DFT results

PBEsol on r2SCAN geometries predicts that Co migration by the vacancy mechanism in RhSi (Pnma) (on Si's site, paired with a vacancy of Si, axes b < a < c, rich limits set by the pure elements or spontaneous vacancies, ignoring other compounds) (remark: the same calculation in r2SCAN missed its lab check; diffusion in real samples may be far faster) has an activation energy of diffusion with equilibrium vacancies (Rh-rich) of 1.91 eV and an activation energy of diffusion with equilibrium vacancies (Si-rich) of 3.68 eV.
DFT (r2SCAN) predicts that Mn migration by the vacancy mechanism in TaN (P-62m) (on Ta's site, paired with a vacancy of Ta, rich limits set by the pure elements or spontaneous vacancies, ignoring other compounds) (remark: this method missed its lab check; may not be converged with the cell's size; diffusion in real samples may be far faster) has an activation energy of diffusion with equilibrium vacancies (Ta-rich) of 7.13 eV and an activation energy of diffusion with equilibrium vacancies (N-rich) of 4.43 eV.
optB86b-vdW on r2SCAN geometries predicts that Pd diffusion by exchange with a vacancy in WC (P-6m2) (substitutional on the W site, paired with a W vacancy, chemical potentials limited by the elemental phases or spontaneous vacancy formation, competing compounds neglected) (remark: the same calculation in r2SCAN missed its lab check; diffusion in real samples may be far faster) has an activation energy of diffusion with equilibrium vacancies (W-rich) of 9.57 eV and an activation energy of diffusion with equilibrium vacancies (C-rich) of 9.08 eV.
RPBE on r2SCAN geometries predicts that Be diffusion by exchange with a vacancy in RuTi (Pm-3m) (substitutional on the Ru site, paired with a Ru vacancy, chemical potentials limited by the elemental phases or spontaneous vacancy formation, competing compounds neglected) (remark: the same calculation in r2SCAN missed its lab check; a structure wasn't relaxed in its final electronic state; an upper bound; diffusion in real samples may be far faster) has an activation energy of diffusion with equilibrium vacancies (Ru-rich) of 6.23 eV and an activation energy of diffusion with equilibrium vacancies (Ti-rich) of 4.75 eV.